{"formula": "reaction Zr(CH3C(CH2)CH3)Br3* → ZrBr3* + CH3C(CH2)CH3* on Al-terminated D023-ZrAl3(110)", "xc": "rev-vdW-DF2", "remark": "this method puts whole depositions too far uphill", "reaction energy with each species adsorbed separately [eV]": 0.40}
{"formula": "hydroxylated β-Ga2O3(010), with 5.8 terminal OH and 5.8 bridging OH per nm²", "case": "reaction O-H* + SiH2Cl2 → O-SiH2Cl* + HCl (first ligand exchange), 1.37 nm² cell", "xc": "r2SCAN+rVV10", "E_HOMO (slab, vs. vacuum, before reaction) [eV]": -6.92, "lowest unoccupied eigenvalue of the slab prior to the step (E_vac = 0) [eV]": -3.52}
{"formula": "Si (Fd-3m) doped with 1.56 at.% substitutional V (7.7×10²⁰ cm⁻³)", "case": "periodic array of neutral dopants, at the undoped r2SCAN lattice, no spin-orbit coupling", "xc": "TASK on r2SCAN geometries", "remark": "not checked against measurements; its carriers are neither clearly free nor bound", "change in CBM energy due to doping, with the host atom cores as reference [eV]": 0.070, "conduction-band-edge spectral weight after doping [%]": 77, "V character at the bottom of the conduction band [%]": 12, "minority-spin CBM minus majority-spin CBM [eV]": -0.003}
{"formula": "indium zinc oxide (amorphous, 1 In per 3 Zn)", "case": "O atom (of a hydroxyl; neighbours Zn at 1.94 Å (which has 4 O), In at 2.06 Å (6 O); H at 0.999 Å; 1.0 Å from the defect) at interstitial H (charge +1; as a hydroxyl; nearest metals Zn at 2.3 Å, Zn at 2.5 Å, In at 2.6 Å, In at 2.9 Å and Zn at 2.9 Å)", "xc": "LAK with a full core hole on r2SCAN geometries", "remark": "such values missed their lab check; a learned potential made the glass; includes a lasting rearrangement of the glass", "change in oxygen K-edge X-ray absorption onset energy from that of the same atom without the defect [eV]": 1.92, "centre-of-gravity shift of the O K-edge absorption spectrum with respect to the same atom in the defect-free cell [eV]": 1.05}
{"formula": "bixbyite yttrium(III) oxide", "case": "interstitial Co (Co(i))", "xc": "G0W0 from r2SCAN + r2SCAN relaxation energies", "remark": "a lower state may be missing; less sure for a partly filled d or f shell; an unsure finite-size correction; the carriers may be the host's own; a charge may not be stable; the host's gap may be too narrow; not converged with the cell's size; not checked against measurements", "transition level (+4/+3) above Ev [eV]": 0.10}
{"formula": "the gas-phase reaction MoO2(acac)2 + SiH3NHSiH3 → MoO2(N(SiH3)2)(acac) + Hacac", "case": "second reactant: a molecular model of an imide bridge; surface modeled: silicon nitride; Hacac: acetylacetone (enol), acac: acetylacetonate", "xc": "ωB97M-V//ωB97X-D3(BJ) (ωB97X-V for some structures)", "remark": "not checked against measurements; the saddle lies below the separated products", "298 K activation enthalpy for the singlet channel measured from the separated-reactant asymptote [kJ mol⁻¹]": 17.0}
{"formula": "alpha-quartz silicon dioxide", "sg": "P3_221, no. 154", "case": "Si-site Cd (CdSi), charge +1, spin 3/2, about C1 symmetry, nucleus: Si with 4 O at 1.60 to 1.67 Å, 1.67 Å from the atom with the most spin", "xc": "DD-PBE0 on HSE06 geometries", "remark": "a lower, rearranged state exists", "N↑ − N↓ in the atom's Voronoi cell [electrons]": 0.003}
{"formula": "B3 aluminium phosphide", "case": "P-site B (BP), neutral, 2 unpaired electrons, 1e20 defects/cm³", "xc": "HSE06 (partly with r2SCAN force constants) + T-matrix and Boltzmann transport", "remark": "the same calculation in r2SCAN missed its lab check; leaves out scattering by the defect's spin or reorientation; rough, as its electronic state depends on the k-points; rough, as an atom is too loosely held to be harmonic", "κL (300 K, defect mass perturbation only) [W m⁻¹ K⁻¹]": 89.3, "LTC at room temperature with the defect modelled solely by changes in interatomic force constants [W m⁻¹ K⁻¹]": 36.0}
{"formula": "OH/NH-terminated β-Si3N4(0001) (6.0 OH/nm², 6.0 NH/nm²)", "case": "etch step (*N)SiF3 + HF(g) + H2O(g) → *NH + H2O(g) + SiF4(g) (HF breaking the last Si-N back bond, with H2O as the proton's relay; once the site has reacted with 2 HF), 1.50 nm² cell", "xc": "HSE06-D3(BJ)//r2SCAN+rVV10", "remark": "not checked against measurements; the reference surface relaxed to a lower form; the surface is metastable, as it has a lower form", "reaction energy ΔEr (free reactants → free products) [eV]": -0.67, "E(adsorbed products) − E(separated reactants) [eV]": -1.53, "energy cost of releasing both volatile products from the surface into the gas phase [eV]": 0.86}
{"formula": "amorphous In-Ga oxide (In:Ga = 1:5)", "case": "Ga atom (bonded to 5 O; 3.66 Å from the defect) at an O vacancy holding two H (charge 0; as two H on metals; the missing O was bonded to 3 Ga; nearest metals Ga at 1.9 Å, Ga at 1.9 Å, Ga at 2.1 Å, Ga at 3.1 Å and Ga at 3.6 Å)", "xc": "HSE06 on r2SCAN geometries", "remark": "such values missed their lab check; a learned potential made the glass", "C_Q(⁷¹Ga) [MHz]": -24.3}
{"formula": "short-circuited Au(001)/PbZr0.5Ti0.5O3(001)/Au(001) capacitor with a tetragonal P4mm film", "case": "17 cation planes thick, ending in PbO, ordered alloy, fcc Au strained to fit the film, abrupt single-domain model", "xc": "LDA on r2SCAN+rVV10 geometries", "remark": "not checked against measurements", "electric field across the film thickness (negative when opposing the polarisation) [MV/cm]": -3.3}
{"formula": "reaction of adsorbed CH3OH with adsorbed O to give adsorbed CH3O and adsorbed OH on Mo(110) pre-covered with 10.7 O atoms per nm²", "case": "1.12 nm² cell", "xc": "harmonic transition-state theory on r2SCAN+rVV10//rev-vdW-DF2", "remark": "the same calculation in rev-vdW-DF2 missed its lab check on clean surfaces' barriers; the layer has a lower arrangement that the search missed; the layer rearranges into a higher form than its reference, and a lower one may exist", "log10 of the forward rate constant in s⁻¹ at 200 °C, per site at unit coverages": 6.6, "log10 of the forward rate constant in s⁻¹ at 300 °C, per site at unit coverages": 7.6, "log10 of the forward rate constant in s⁻¹ at 400 °C, per site at unit coverages": 8.3}
{"formula": "interstitial H near the interface of amorphous Al2O3 on β-Ga2O3(-201)", "case": "4.2 Å into the amorphous Al2O3 from interface 2, bonded to 1 O at charge +1, bonded to 2 Al at charge -1", "xc": "HISS", "remark": "one site in one model; one charge is only metastable; its depth differs with its charge; the same calculation in HSE06 missed its lab check", "(+1/-1) CTL referenced to the VBM of β-Ga2O3 [eV]": 5.69}
{"formula": "gallium zinc oxide (amorphous, 1 Ga per 5 Zn)", "case": "Zn atom (bonded to 4 O; 3.57 Å from the defect) at interstitial H (charge +1; as a hydroxyl; nearest metals Zn at 2.3 Å, Zn at 2.5 Å, Zn at 2.5 Å, Zn at 2.6 Å and Zn at 2.7 Å)", "xc": "r²SCAN", "remark": "such values missed their lab check; a learned potential made the glass", "⁶⁷Zn quadrupole coupling C_Q (eQV_zz/h) [MHz]": 15.4, "quadrupolar asymmetry parameter ηQ": 0.43}
{"formula": "adsorbate-free Cu (111) facet", "case": "C atom (bonded to 3 H and N; one of 2 alike) of intact adsorbed AlH3(NEtMe2), coverage 1.14 per nm²", "xc": "r2SCAN ΔSCF on r2SCAN+rVV10 geometries", "remark": "its lab check passed, but had no case like this; at best metastable, as a reacted form is lower; the hole is probably overscreened in this small cell; a charge-transfer final state, so the main line may lie higher", "C 1s core-level binding energy relative to EF (calibrated against one experimental peak) [eV]": 287.15}
{"formula": "the transition state for diffusion of F into the Si/Ti-terminated TiSi(210) surface", "case": "axes b < c < a, the most weakly bound atom of an adsorbed layer of 5.1 F atoms/nm² (5 per cell), with the others left on the surface, between its most stable site up to 2.15 Å deep and that 2.15 to 4.3 Å deep", "xc": "rev-vdW-DF2", "frequency ν of the softer of the two F vibrations perpendicular to the diffusion path, host held fixed [cm^-1]": 259, "higher frequency of the two F modes orthogonal to the reaction coordinate in a rigid host [cm^-1]": 417}
{"formula": "m-HfO2(-111)-supported Nb_4 cluster (bare support)", "case": "unreacted with the surface", "xc": "GGA-PBEsol", "remark": "the same calculation in r2SCAN+rVV10 missed its lab check", "energy of the heaped or upright form relative to the flat-lying form [eV]": 0.42}
{"formula": "Ir(111)-p(2×2)-O with 0.25 ML O in fcc hollow sites", "case": "reaction Pt(MeCp)Me3 → Pt(MeCp)Me2* + Me* (dissociative adsorption), 1.02 nm² cell", "xc": "r2SCAN+rVV10", "change in the pre-reaction adsorption energy on including ZPE [eV]": -0.03, "zero-point energy correction to the reaction energy from the separated reactants to the product [eV]": -0.01}
{"formula": "molybdenum mononitride (MoN)", "sg": "Pnma, no. 62", "case": "Os diffusion via vacancies, on Mo's site, paired with a vacancy of Mo, axes b < c < a", "xc": "RPBE on r2SCAN geometries", "remark": "not checked against measurements; the perfect host can distort, which makes this less sure", "impurity–vacancy binding energy (positive if attractive) [eV]": 0.35}
{"formula": "SiH3(NMe2) adsorbed on fluorinated anatase TiO2(001), with 4.7 terminal F per nm²", "case": "coverage 0.78 per nm², intact", "xc": "r2SCAN+rVV10", "remark": "the real surface's reconstruction is left out", "length of the shortest adsorbate-to-surface N-Ti bond [Å]": 2.16, "length of the shortest adsorbate-to-surface H-Ti bond [Å]": 1.88, "length of the shortest adsorbate-to-surface Si-O bond [Å]": 1.70, "largest change in Si–H bond distance upon adsorption [Å]": 0.223, "largest change in Si–N bond distance upon adsorption [Å]": 0.179, "largest change in C–N bond distance upon adsorption [Å]": 0.029}
{"formula": "gaseous Co(NO)(py)", "case": "name: nitrosyl(pyridine)cobalt", "xc": "ωB97M-V//ωB97X-D3(BJ)", "remark": "not checked against measurements; spin-contaminated", "electron affinity (adiabatic, anion rearranged) [eV]": 0.78}
{"formula": "CH3Br(ads) on the mixed Si–Ti termination of C54-TiSi2(131) (unit cell edges a < b < c)", "xc": "rev-vdW-DF2", "change in zero-point vibrational energy (ZPVE) upon adsorption [eV]": 0.02, "total net Bader charge summed over the adsorbate atoms [e]": -0.02, "adsorption-induced work function shift Δφ for a surface area of 1.11 nm² per adsorbate [eV]": -0.57, "highest harmonic wavenumber of the adsorbate [cm^-1]": 3104}
{"formula": "Si-terminated IrSi(011) slab with Ir substituted at one Si site 1.5 Å below the surface", "case": "axes b < a < c", "xc": "rev-vdW-DF2", "remark": "this method missed its lab check on pure metals; a whole plane shifted sideways, so it may depend on the slab's size; reference state: a whole plane shifted sideways, so it may depend on the slab's size", "energy of segregation from the corresponding site 4.5 Å deep to this site (negative if favorable) [eV]": -0.47}
{"formula": "a free-standing (111) film of 6 cation layers cut from monoclinic (P21/c) ZrO2", "case": "bare, doped with 1 Ti for Zr per 49 Å² cell, dopants in the second cation layer", "xc": "LDA on r2SCAN+rVV10 geometries", "remark": "the same calculation in r2SCAN+rVV10 missed its lab check", "segregation energy, E(Ti at this site) − E(Ti at film center) [eV per Ti]": -0.149}
{"formula": "freestanding (001)-oriented monoclinic HfO2 (P21/c) thin film with a thickness of 6 cation layers", "case": "2×1 cell, bare, doped with 1 Ce for Hf per 53 Å² cell, dopants in the outermost cation layer", "xc": "one-shot HSE06 on r2SCAN+rVV10 orbitals and geometries", "remark": "the same calculation in r2SCAN+rVV10 missed its lab check", "Ce dopant segregation energy referenced to the mid-film position, negative for favorable segregation [eV per Ce]": -1.204}
{"formula": "B on Si's site with added H near the interface of SiO2 on Si(001) (model 3)", "case": "3.5 Å into the Si from interface 1", "xc": "HISS", "remark": "one site in one model; one charge is only metastable; its depth differs with its charge; the same calculation in HSE06 missed its lab check", "Et − Ev (-1/-2), Si [eV]": 1.92}
{"formula": "ordered AlSb0.75As0.25", "sg": "P-43m, no. 215", "case": "interstitial F (F(i)), an ordered alloy", "xc": "DD-RSH-CAM", "remark": "a lower state may be missing; a further charge may be stable; this method missed its lab check", "highest stable charge state [e]": 1, "minimum stable charge q_min [e]": -1}
{"formula": "wurtzite aluminum nitride", "sg": "P6_3mc, no. 186", "case": "Al-site Ir (IrAl), charge 0, spin 1, about C3v symmetry, nucleus: Al with 4 N at 1.88 to 1.91 Å, 2.96 Å from the atom with the most spin, mean of 3 alike", "xc": "HSE", "remark": "the isotropic part lacks core polarization", "a_iso(²⁷Al) [MHz]": -2.35, "²⁷Al dipolar hyperfine coupling b (A∥ = a_iso + 2b) [MHz]": 0.61}
{"formula": "bixbyite In2O3", "sg": "Ia-3", "case": "Ag on In's site, in its lowest form at each charge", "xc": "r²SCAN", "remark": "the supercell may bias an open shell's anisotropy; not checked against measurements", "lowest principal value of the elastic dipole tensor for q = -1, EF = E_VBM (positive = expansive) [eV]": 2.1, "intermediate principal value of the elastic dipole tensor (positive = expansive) for charge state -1, Fermi level at the VBM [eV]": 4.9, "largest eigenvalue of the defect force-dipole tensor at charge -1, with the Fermi level at the valence band edge (positive when the defect expands the lattice) [eV]": 5.1}
{"formula": "alpha-Al2O3", "sg": "R-3c", "case": "La on Al's site next to Zr on Al's site, charge 0, spin 1/2, about C3 symmetry", "xc": "HSE", "net spin magnetization summed over all Al sites [electrons]": 0.02, "net spin magnetization summed over all La sites [electrons]": 0.09, "net spin magnetization summed over all O sites [electrons]": 0.28, "net spin magnetization summed over all Zr sites [electrons]": 0.62}
{"formula": "indium zinc oxide (amorphous, 1 In per 2 Zn)", "case": "O atom (bonded to 3 In and 1 Zn; 3.21 Å from the defect) at an O vacancy holding one H (charge +1; as H on metal; the missing O was bonded to 2 In and 2 Zn; nearest metals Zn at 1.9 Å, In at 2.3 Å, Zn at 2.6 Å, In at 2.7 Å and Zn at 3.1 Å)", "xc": "r²SCAN", "remark": "such values missed their lab check; a learned potential made the glass; the sign means little, as η is near 1", "oxygen-17 quadrupolar coupling C_Q [MHz]": -2.00, "quadrupolar asymmetry parameter ηQ": 0.94}
{"formula": "the reaction SiCl3OH* → SiCl3* + OH* on Mo/Si-terminated tetragonal MoSi2(110)", "xc": "rev-vdW-DF2", "TS O···Si distance (bond cleavage) [Å]": 2.98, "absolute value of the transition-state imaginary frequency, frozen slab [cm^-1]": 79, "net QTAIM charge on the adsorbate in the transition state [e]": -1.33, "zero-point vibrational energy correction to the forward reaction barrier [eV]": -0.01}